Computed values

With HSE06, we obtain for Cd4O5Zn (R3m) (at 8 GPa) a reflectance R at λ = 589 nm of 15.97 %, a refractive index at 589 nm of 2.130, an absorption index k at 589 nm of 0.586, a refractive index at 193 nm of 1.862 and an absorption index k at 193 nm of 0.485. Calculations on NiPdSr2Te4 (C2/m) with PET-OMat-S (machine-learned potential) yield an E_form of -0.8 eV/atom. Calculations on C2GeSnZr2 (I-4m2) with HISS yield an average DOS within approximately ±0.2 eV of the Fermi level of 0.284 states/eV per atom. With PET-MAD-S 1.6+D3(BJ) (machine-learned potential), we obtain for C48H20I4 (P-1) (remark: without LO-TO splitting) an ω_max(Γ) of 3226 cm⁻¹. Experimentally, unstrained AgGaP2Se6 (α, orthorhombic, Pbca) has a band gap of 2.6 eV. With r2SCAN+D3(BJ), we obtain for AgGaP2Se6 (P-31c) (+1% biaxial strain in the (0001) plane, other dimensions held) a computed VBM–CBM gap of 0.8 eV. With B3PW91, we obtain for Ag2Se2SiTe2Zn (C2) a computed VBM–CBM gap of 1.5 eV. With SOGGA11, we obtain for O3Sc2 (C2/m) (+3.6% shear strain between [001] and [010]) (remark: doubtful) a CBM effective mass of 3.04 m_0. With r2SCAN, we obtain for Ga2NSb (P3m1) (at 15 GPa) a density of 7.151 g/cm3, an average distance from each atom to its closest neighbor of 2.081 Å, a shortest center-to-vertex distance in the N coordination polyhedron of 1.879 Å, a maximum first-shell bond length around nitrogen of 1.935 Å and a relative change in volume ΔV/V_0 of -16.29 %. With rVV10, we obtain for NdHI2 (R3m) (on the lattice of LaHI2) a magnetization M of 0.8 Bohr magnetons per atom. Calculations on B2InN2P (P3m1) with LAK (remark: doubtful: it includes the strain energy of another functional's geometry) yield an E_form of 0.0 eV/atom. With HSE06, we obtain for Be2ZnCd5S8 (C2) (on the lattice of Be2Mg5ZnS8) a computed lowest direct bandgap of 3.105 eV. With r2SCAN, we obtain for SrNi2Ga2 (I4/mmm) an average DOS within approximately ±0.2 eV of the Fermi level of 0.705 states/eV per atom. With rMS-RPBEl, we obtain for Au5Rh3 (I-4m2) an average DOS within approximately ±0.2 eV of the Fermi level of 1.089 states/eV per atom. With r2SCAN, we obtain for BeCd2Te3 (Cmc2_1) a density of 5.613 g/cm3, an average distance from each atom to its closest neighbor of 2.581 Å, a unit cell dimension a of 13.23 Å, a b of 7.650 Å, a unit-cell edge length c of 7.211 Å and a ⟨d_NN⟩ (Cd site, 4-fold coordination) of 2.838 Å. Calculations on Al3Mo2 (I4/mmm) (-1.2% biaxial strain in the (001) plane) with HSE06 yield an average volume per atom of 15 Å^3/atom. Calculations on Zr4GaB (P4/mcc) (at 10 GPa) with optPBE-vdW yield an average DOS within approximately ±0.4 eV of the Fermi level of 0.999 states/eV per atom. Calculations on Y2Pt6B (Fm-3m) (on the lattice of Sc2Pt6B) with r2SCAN yield an average distance from each atom to its closest neighbor of 2.282 Å and a ⟨d_NN⟩ (Y site, 12-fold coordination) of 2.893 Å. In the lab, unstrained PbSiO3 (monoclinic) shows a refractive index of 1.961 (at 589 nm, single value). Calculations on PbSiO3 (Pmmn) (on the lattice of PbCO3) with SCAN yield a strong-absorption onset (α = 10 μm⁻¹) of 4.185 eV, a reflectance R at λ = 589 nm of 14.92 %, a refractive index at 589 nm of 2.259, an absorption index k at 589 nm of 0.000, a refractive index at 193 nm of 2.352 and an absorption index k at 193 nm of 1.215. With HSEsol, we obtain for PtS3TeW (P3m1) a computed VBM–CBM gap of 0.0 eV. With PBEsol, we obtain for Cd4S2SeTe (P3m1) (-1% uniaxial strain along [0001]) a unit cell dimension a of 4.286 Å, a unit-cell edge length c of 13.84 Å, a density of 5.433 g/cm3, an average distance from each atom to its closest neighbor of 2.576 Å, a shortest center-to-vertex distance in the Cd coordination polyhedron of 2.520 Å and a maximum first-shell bond length around cadmium of 2.800 Å. With PBEsol, we obtain for CaTiF5 (C2/c) a Debye temperature from elastic constants of 435.7 K. With PBEsol, we obtain for BiCa2O6Ta (Fm-3m) (remark: doubtful) a CBM effective mass of 0.60 m_0. Calculations on Ag4SnTe4 (I-42m) with PET-OMat-S (machine-learned potential) (remark: without LO-TO splitting) yield an ω_max(Γ) of 137 cm⁻¹. With HSE12s, we obtain for C17H10N5O8Se4 (P-1) a computed VBM–CBM gap of 1.0 eV.